Computed values

[PBEsol on r2SCAN+rVV10 geometries] (K,Nb)-substituted perovskite BaTiO3 with 1 K_Ba and 1 Nb_Ti in a 8-f.u. cell, Cm structure, one quasi-random supercell, no external stress, pseudo-cubic axes a, b, c from shortest to longest (remark: not checked against measurements): mean Born effective charge of O along a = -3.02 e, mean Born effective charge of O along b = -3.02 e, mean Born effective charge of O along c = -2.98 e
[PBEsol on r2SCAN+rVV10 geometries] BaTiO3 (perovskite, 8 f.u. cell, 6 La in place of Ba, 6 Al in place of Ti), one quasi-random cell, stress-free, space group Ama2, pseudocubic axes a ≤ b ≤ c (remark: not checked against measurements): mean Born effective charge of O along a = -2.64 e, mean Born effective charge of O along b = -2.60 e, mean Born effective charge of O along c = -2.60 e
[PBEsol on r2SCAN+rVV10 geometries] 16-formula-unit anatase TiO2 supercell with 1 C substituted for Ti, stress-free, space group P1, the ideal anatase cell's axes a ≤ b (remark: not checked against measurements): mean Born effective charge of O along a = -3.06 e, mean Born effective charge of O along b = -2.92 e, mean Born effective charge of O along c = -2.68 e
[PBEsol on r2SCAN+rVV10 geometries] perovskite BaZrO3 with 1 Mg_Zr and 2 Ta_Zr substitutions in 8 formula units, most stable configuration found, fully relaxed, P4/mmm symmetry, pseudocubic a ≤ b ≤ c (remark: not checked against measurements; its symmetry isn't settled): mean Born effective charge of O along a = -2.88 e, mean Born effective charge of O along b = -2.88 e, mean Born effective charge of O along c = -2.88 e
[PBEsol on r2SCAN+rVV10 geometries] layered Ruddlesden-Popper perovskite Ca4Hf3O10, film with +2% equibiaxial strain in the (001) plane, P21/c symmetry, Ruddlesden-Popper prototype cell axes, a ≤ b (remark: not checked against measurements; the Ruddlesden-Popper cell can't hold tilts that may lower it): mean Born effective charge of O along a = -2.61 e, mean Born effective charge of O along b = -2.61 e, mean Born effective charge of O along c = -2.56 e
[PBEsol on r2SCAN+rVV10 geometries] anatase TiO2 supercell of 16 formula units with 1 Ti replaced by Y and 1 Li added interstitially, stress-free P1 structure, lowest-energy arrangement identified, parent anatase axes, a ≤ b (remark: not checked against measurements): mean Born effective charge of O along a = -3.14 e, mean Born effective charge of O along b = -3.12 e, mean Born effective charge of O along c = -2.78 e, mean Born effective charge of Li along a = 0.97 e, mean Born effective charge of Li along b = 0.93 e, mean Born effective charge of Li along c = 0.95 e
[PBEsol on r2SCAN+rVV10 geometries] BaTiO3 (perovskite, 8 f.u. cell, 6 Nd in place of Ba, 6 Al in place of Ti), one quasi-random cell, stress-free, space group Ama2, pseudocubic axes a ≤ b ≤ c (remark: not checked against measurements): mean Born effective charge of O along a = -2.58 e, mean Born effective charge of O along b = -2.58 e, mean Born effective charge of O along c = -2.58 e